formula; symmetry; theory; cell volume per atom [Å³ per atom]
orthorhombic SrCa₂CuZn₂Si₃; Cmcm; DFT-LDA; 20.4
triclinic Ba₂PbGe₂O₇; P1̄; r2SCAN+rVV10; 17.6